Calculated properties

N_Al in the topmost plane of θ-CuAl₂(001) (Al termination), N shifts off the site during geometry optimization by BEEF-vdW on rescaled rev-vdW-DF2 geometries (remark: the same calculation in rev-vdW-DF2 missed its lab check on pure metals) => substitution energy (N taken from gaseous NH3 minus 3/2 H2, Al returned to solid Al) 0.52 eV
one Cl atom filling a single Ni vacancy 4.3 Å beneath the Al-terminated (100) facet of NiAl by BEEF-vdW on rescaled rev-vdW-DF2 geometries (remark: the same calculation in rev-vdW-DF2 missed its lab check on pure metals; the clean slab may be magnetic) => substitution energy (Cl taken from gaseous HCl minus ½ H2, Ni returned to ferromagnetic solid Ni) 4.28 eV